RPBE gives NH/H(1 ML, fcc)/Ru(0001) (adsorbed as the whole molecule, 0.99 per square nanometre) (remark: not checked against measurements; at best metastable, as a reacted form is lower in r2SCAN+rVV10; a bond of the surface opens) an adsorption energy, defined as E(adsorbate/surface) − E(surface) − E(free adsorbate) of -3.42 eV.

rev-vdW-DF2 predicts that the band of the Si-C stretch of CH2 bonded to C and Si (mixed with the skeletal bend at Si bonded to C, two Cl and O; symmetric Si-O stretch of O bonded to two Si; one mode per cell) at the reacting site after the step O-H* + Si(nPr)Cl3 → O-Si(nPr)Cl2* + HCl on α-cristobalite SiO2(101) with a single-silanol density of 4.9 nm⁻² (lateral cell size 1.6 nm²) (remark: not checked against measurements; the product may have lower forms) has an IR intensity per cell with the field normal to the surface of 0.3 km/mol.

LAK on r²SCAN geometries gives an O atom (bonded to 1 Ga and 2 Zn at 1.79 to 1.95 Å) in amorphous InGaZnO4 (cooled at 3 K/ps) (defect-free, quenched sample 5) (remark: such values missed their lab check; a learned potential made the glass) a ¹⁷O C_Q of 4.42 MHz.

DFT-r2SCAN predicts that a Mg-for-Ti substitution in tetragonal perovskite lead titanium oxide has a QTAIM charge of the Mg atom with the defect in the -2 charge state of 1.75 e.

binary-encounter-Bethe (BEB) theory on Hartree-Fock orbitals with an ωB97M-V threshold gives gaseous TaCl (name: tantalum monochloride) (remark: not checked against measurements; its ionization threshold is unsure; Hartree-Fock's electronic state may differ from DFT's; a ground state's spin is unsure) a maximum of the total ionization cross section σ_ion(E) for electron collisions of 8.63 Å² and an electron ionization (EI) cross-section peak energy of 60 eV.

ωB97X-D3(BJ) gives gaseous WO2S⁺ (doublet, cation of: dioxosulfidotungsten) a harmonic vibrational frequency of mode 1 of 6 (ascending order) of 181 cm-1, a harmonic vibrational frequency of mode 2 of 6 (ascending order) of 214 cm-1, a harmonic vibrational frequency of mode 3 of 6 (ascending order) of 355 cm-1, a harmonic vibrational frequency of mode 4 of 6 (ascending order) of 464 cm-1, a harmonic vibrational frequency of mode 5 of 6 (ascending order) of 1054 cm-1 and a harmonic vibrational frequency of mode 6 of 6 (ascending order) of 1114 cm-1.

transition-state theory on optB88-vdW//r²SCAN+rVV10 predicts that the reaction Mo(CO)5* + H2 → Mo(CO)5(H2) (which leaves the surface) on AlN(0001), with NH2 on three in four of the top Al atoms and NH3 on the rest, carrying the product of Mo(CO)6 → Mo(CO)5* + CO (1.00 nm² cell, gas at 10 Pa) (remark: not checked against measurements; the polar slab has an unscreened field) has an activation energy for reaction out of the adsorbed state from the Arrhenius equation at 250 °C of 0.93 eV, a log10 of the forward rate constant from the adsorbed state (s⁻¹) at 250 °C of 2.4, a log10 kr (reverse reaction, kr in s⁻¹) at 250 °C of 8.9 and a log10 of the reaction probability at 250 °C of -9.2.

PBE0-D3(BJ) predicts that the gas-phase reaction GeMe3(nPr) → GeHMe3 + propene has an absolute wavenumber of the transition state's imaginary normal mode of 860 cm-1, a d(C-H) of the breaking bond in the transition state of 1.694 Å, a d(Ge-C) of the breaking bond in the transition state of 2.398 Å and a TS Ge-H bond distance (bond being made) of 1.757 Å.

harmonic transition-state theory on rev-vdW-DF2 gives the reaction SiBr* → Br* + Si* on Si-terminated hexagonal MoSi2(10-11) (remark: this method missed its lab check on barriers; the surface itself rearranges) a lg(k_rev/s⁻¹) at 300 °C, site-normalised, unit coverages of 5.9.

DFT-HSE06 predicts that a Ce-for-B substitution in hexagonal boron nitride (remark: not checked against measurements) has a free-to-bound emission linewidth at 300 K (electron capture in charge state +1) of 0.61 eV.

LC-ωPBE-D3(BJ)/SMD//B3LYP-D4 gives the solution-phase process Si(NH2)3(NHSi(OH)3) + H2O → Si(OH)(NH2)3 + Si(OH)3(NH2) (solvent: water) (1 molar in pure water, molecules treated as undissociated, explicit solvent omitted) (remark: checked against only a few measurements) a Gibbs free energy change for the reaction at 25 °C of -33.9 kJ mol⁻¹.

DFT-r2SCAN predicts that a Zn atom (bonded to 4 O; 3.42 Å from the defect) at interstitial H (charge -1; as H on metal; nearest metals Zn at 1.6 Å, In at 2.1 Å, Zn at 2.6 Å, Zn at 3.2 Å and Zn at 3.2 Å) in amorphous InZnO_x (In/Zn = 1/5) (remark: not checked against measurements; a learned potential made the glass; usually not the lowest form at this charge; without the cell's charged background, about 0.2 eV higher per unit of positive charge; with the core hole its sign may differ) has a Zn 1s binding energy shift in the initial-state approximation, relative to the Zn mean in the pristine film of 0.04 eV and a Zn 1s binding energy shift without final-state effects, relative to the same atom in the absence of the defect of -0.03 eV.

HSE06-D3(BJ)//r²SCAN+rVV10 predicts that the reaction [C2H5O]* + HfCp(NMe2)3 → NMe2* + [C2H5O]Hf(C5H5)(NMe2)2 (HfCp(NMe2)3 = (cyclopentadienyl)tris(dimethylamido)hafnium) at a full inhibitor layer of ethanol (bound by EtOH + OH* → C2H5O* + H2O; 5.9 per nm²), less one molecule per cell, on amorphous HfO2 with 6.7×10¹⁴ OH/cm² (lateral cell area: 1.19 nm²) (remark: not checked against measurements; one patch of a glass that a learned potential made; other bonds change too; the separated products may be too high) has a reaction energy between isolated reactants and isolated products of 0.27 eV.

PBE0-D3(BJ)//ωB97X-D3(BJ) gives dissociative electron attachment to gas-phase RuO2F yielding RuO2⁻ + F (remark: not checked against measurements) a reaction threshold energy from thermochemistry at 0 K of 1.78 eV.

RPBE gives a single ruthenium adatom on Ta(110) whose surface layer is a quarter Bi (remark: the same calculation in r2SCAN+rVV10 missed its lab check on metal adatoms; the adatom is metastable, as it's lower once it enters or rearranges the surface; probably depends on the cell's size; the added element's arrangement is assumed) an adsorption energy relative to the free atom (negative = bound) of -5.913 eV.

HSE06 on r²SCAN geometries gives SiGe (F-43m) with 6.25% of the Si atoms replaced by C (1.5×10²¹ cm⁻³) (ordered alloy, periodic dopants in charge state q = 0, undoped lattice parameters from r2SCAN, w/o SOC) (remark: not checked against measurements) a L-valley energy relative to the conduction band minimum in the undoped host of 0.426 eV.